Computed values

tetragonal H₇Li₃Ru (#136) was studied in DFT-r2SCAN, where its average atomic basin volume of lithium from Bader analysis equals 3.6 Å^3, its average atomic basin volume of ruthenium from Bader analysis equals 17.1 Å^3 and its average atomic basin volume of hydrogen from Bader analysis equals 8.4 Å^3. Within DFT-r2SCAN, cubic dithorium tricarbide (#220) is found to have an average atomic basin volume of thorium from Bader analysis of 20.6 Å^3 and an average atomic basin volume of carbon from Bader analysis of 12.5 Å^3. monoclinic C₁₂H₁₂O₆P₂ (#14) was studied in r2SCAN+rVV10, where its average atomic basin volume of carbon from Bader analysis equals 10.9 Å^3, its average atomic basin volume of hydrogen from Bader analysis equals 4.2 Å^3, its average atomic basin volume of phosphorus from Bader analysis equals 3.4 Å^3 and its average atomic basin volume of oxygen from Bader analysis equals 17.5 Å^3. Within r2SCAN+U, trigonal AsCoO₆Sr (#149) is found to have an average atomic basin volume of strontium from Bader analysis of 17.4 Å^3, an average atomic basin volume of cobalt from Bader analysis of 6.4 Å^3, an average atomic basin volume of arsenic from Bader analysis of 5.8 Å^3 and an average atomic basin volume of oxygen from Bader analysis of 13.6 Å^3. orthorhombic BiCrO₉Se₃ (#19) was studied in r2SCAN+U, where its average atomic basin volume of bismuth from Bader analysis equals 18.7 Å^3, its average atomic basin volume of chromium from Bader analysis equals 7.7 Å^3, its average atomic basin volume of selenium from Bader analysis equals 16.2 Å^3 and its average atomic basin volume of oxygen from Bader analysis equals 14.8 Å^3. Within DFT-r2SCAN, Sc4TeSe3 (Pmmm) is found to have an average atomic basin volume of scandium from Bader analysis of 11.9 Å^3, an average atomic basin volume of tellurium from Bader analysis of 35.6 Å^3 and an average atomic basin volume of selenium from Bader analysis of 30.1 Å^3. orthorhombic AgCa₆Pt (#38) was studied in DFT-r2SCAN, where its average atomic basin volume of calcium from Bader analysis equals 23.4 Å^3, its average atomic basin volume of platinum from Bader analysis equals 57.2 Å^3 and its average atomic basin volume of silver from Bader analysis equals 62.4 Å^3. VZnAl2 (P4/mmm) was studied in DFT-r2SCAN, where its average atomic basin volume of vanadium from Bader analysis equals 13.4 Å^3, its average atomic basin volume of zinc from Bader analysis equals 17.5 Å^3 and its average atomic basin volume of aluminum from Bader analysis equals 13.4 Å^3. ZnIn6Bi (C2/m) was studied in DFT-r2SCAN, where its average atomic basin volume of zinc from Bader analysis equals 19.6 Å^3, its average atomic basin volume of indium from Bader analysis equals 26.1 Å^3 and its average atomic basin volume of bismuth from Bader analysis equals 33.1 Å^3. monoclinic Fe₂Si₄Y₃ (#12) was studied in DFT-r2SCAN, where its average atomic basin volume of yttrium from Bader analysis equals 15.3 Å^3, its average atomic basin volume of iron from Bader analysis equals 15.3 Å^3 and its average atomic basin volume of silicon from Bader analysis equals 21.9 Å^3. Within DFT-r2SCAN, orthorhombic Co₂FePt₅ (#55) is found to have an average atomic basin volume of iron from Bader analysis of 9.7 Å^3, an average atomic basin volume of cobalt from Bader analysis of 10.0 Å^3 and an average atomic basin volume of platinum from Bader analysis of 16.6 Å^3. monoclinic CrSe₄Te₂V₂ (#7) was studied in r2SCAN+rVV10, where its average atomic basin volume of chromium from Bader analysis equals 11.9 Å^3, its average atomic basin volume of vanadium from Bader analysis equals 10.1 Å^3, its average atomic basin volume of tellurium from Bader analysis equals 30.4 Å^3 and its average atomic basin volume of selenium from Bader analysis equals 26.7 Å^3. Within r2SCAN+U, orthorhombic BaFeO₄Sr (#63) is found to have an average atomic basin volume of barium from Bader analysis of 22.0 Å^3, an average atomic basin volume of strontium from Bader analysis of 16.8 Å^3, an average atomic basin volume of iron from Bader analysis of 6.9 Å^3 and an average atomic basin volume of oxygen from Bader analysis of 13.3 Å^3. trigonal Br₄Cl₃Sc₃Se (#156) was studied in r2SCAN+rVV10, where its average atomic basin volume of scandium from Bader analysis equals 10.2 Å^3, its average atomic basin volume of selenium from Bader analysis equals 34.5 Å^3, its average atomic basin volume of bromine from Bader analysis equals 35.3 Å^3 and its average atomic basin volume of chlorine from Bader analysis equals 31.5 Å^3. Within DFT-r2SCAN, monoclinic CN₂NaRb (#13) is found to have an average atomic basin volume of rubidium from Bader analysis of 28.0 Å^3, an average atomic basin volume of sodium from Bader analysis of 8.8 Å^3, an average atomic basin volume of carbon from Bader analysis of 7.1 Å^3 and an average atomic basin volume of nitrogen from Bader analysis of 21.2 Å^3. Within DFT-r2SCAN, WCrNiIr (Pmmm) is found to have an average atomic basin volume of tungsten from Bader analysis of 13.9 Å^3, an average atomic basin volume of chromium from Bader analysis of 9.6 Å^3, an average atomic basin volume of nickel from Bader analysis of 11.2 Å^3 and an average atomic basin volume of iridium from Bader analysis of 17.7 Å^3.